First-principles data

[r²SCAN+rVV10] a-Si3N4 with 4.3 NH2/nm² and 4.3 NH/nm², MoCl5 adsorbed on a full inhibitor layer of trichloro(propyl)silane (bound by Si(nPr)Cl3 + H* → SiC3H7Cl2* + HCl; 2.6 per nm²), 1.16 nm² cell (remark: one patch of a glass that a learned potential made; the slab has a lower form): shortest distance from the molecule's Mo to an inhibitor's Cl = 3.88 Å, height of the precursor's Mo above the undisturbed layer's top heavy atom = 0.2 Å, net Bader charge of the adsorbed molecule = -0.25 e
[r²SCAN+rVV10] W (110), bare, MoCl5 adsorbed on a full inhibitor layer of dichlorodimethylsilane (bound by SiMe2Cl2 → SiC2H6* + 2 Cl*; 2.0 per nm²), 1.48 nm² cell (remark: the inhibitors move aside, over an unknown barrier): shortest distance from the molecule's Mo to an inhibitor's Cl = 2.63 Å, shortest distance from the molecule's Cl to the surface's W = 2.45 Å, height of the precursor's Mo above the undisturbed layer's top heavy atom = 0.0 Å, net Bader charge of the adsorbed molecule = -1.25 e